Simulation summary

- Hf2ZrN4 (Pnma): an independent-particle absorption spectrum (r²SCAN, shifted to HSE06's gap) theoretical height of the onset of absorption above the band gap 0.35 eV, birefringence at 589 nm 0.224, refractive index at 589 nm 3.14